{"compound": "orthorhombic SrErCuS₃", "space_group": "Cmcm", "system": "n-type carriers", "method": "HSE06 hybrid DFT", "Seebeck coefficient α for a doping density of 1e+18/cm³ at 600 K [μV/K]": -518, "Seebeck coefficient α for a doping density of 1e+19/cm³ at 600 K [μV/K]": -322, "Seebeck coefficient α for a doping density of 1e+20/cm³ at 600 K [μV/K]": -143}